[PBEsol] tetragonal ZrGeO4 (I-4m2), pressure: 6 GPa: a-axis lattice constant = 3.778 Å, cell length c = 10.12 Å, theoretical density = 5.240 g/cm3, average nearest-neighbor distance = 1.914 Å